Computed values

At the r²SCAN+rVV10 level, the reaction O-H* + SiH2(NHtBu)2 → O-SiH2(NHtBu)* + tBuNH2 (first ligand exchange) on a-SiO2 with 4.1 OH/nm² (1.45 nm² cell) (remark: this method missed its lab check on barriers; one patch of a glass that a learned potential made) shows a barrier height referenced to the adsorbed state of 0.38 eV, a transition state energy with respect to the isolated reactants of -0.85 eV, an energy barrier of the reverse surface reaction, from adsorbed products of 0.59 eV and an energetic span of the reaction path, desorption included (largest rise from any state to a later one) of 0.54 eV.
At the rev-vdW-DF2//r²SCAN+rVV10 level, the etch step (*Ge)2(*SiCl)SiCl + HCl(g) → (*Ge)(*SiCl)SiCl2 + *GeH (HCl breaking the Si-Ge back bond; Ge in place of two of the site's Si neighbours) on silicon (100) surface in the 2×1 reconstruction with one chlorine atom at each end of every dimer (1.18 nm² cell) (remark: r2SCAN+rVV10 missed its lab check on barriers) shows an E_act (adsorbed reactants → TS) of 1.53 eV, a barrier height relative to the separated reactants of 1.38 eV, a reverse activation barrier of 1.14 eV and an effective activation energy Ea,eff (greatest rise from any state to any later state) of 1.53 eV.